Calculated properties

## SiC (P63mc), +1.6% biaxial strain in the (0001) plane
MS2 results
remark: doubtful: the result may have an error that comes from the set-up or the analysis
conduction-band effective mass: 0.47 m0
lab value: unstrained SiC (α, P63mc): electron mass = 0.6 m_e (averaged effective mass)

## NaBiO2 (R-3m)
DFT-LDA results
conduction-band effective mass: 0.33 m0

## PbSiN₂ (P3m1)
r2SCAN+rVV10 results
remark: doubtful
conduction-band effective mass: 0.59 m0

## TaSbO₅ (Pm)
DFT (PBEsol) results
conduction-band effective mass: 0.48 m0

## Pb₂BiTaO₆ (Amm2), +2.4% biaxial strain parallel to (001)
DFT (PBE) results
conduction-band effective mass: 0.60 m0

## B₂NP (P6̄m2)
DFT-LDA results
conduction-band effective mass: 0.28 m0

## ZrTeO5 (Amm2)
DFT (PBEsol) results
remark: doubtful: the gap is so narrow that the bands may be inverted
conduction-band effective mass: 0.71 m0

## Pb2SSe (P4/nmm)
r2SCAN meta-GGA results
conduction-band effective mass: 0.16 m0

## Li8ZrO6 (R-3)
SCAN results
remark: doubtful
conduction-band effective mass: 1.91 m0

## CuInBr₄ (P2/m)
PBE+D3(BJ) results
conduction-band effective mass: 0.43 m0

## In2GaAlSe6 (Cm)
DFT (PBEsol) results
conduction-band effective mass: 0.15 m0

## GeSiS₂Se₂ (C2), +1% strain along [001], no Poisson relaxation
DFT (PBEsol) results
conduction-band effective mass: 0.56 m0

## Al₂B₂N₃As (Pmm2), at 2 gigapascals
mBJ results
conduction-band effective mass: 0.49 m0

## NaBiSn₂O₆ (P4mm)
mBJ results
conduction-band effective mass: 0.32 m0

## MgZnO₂ (P3m1)
GLLB-SC results
conduction-band effective mass: 0.33 m0

## ZnCdCo4O8 (F-43m)
DFT (PBEsol) results
conduction-band effective mass: 1.00 m0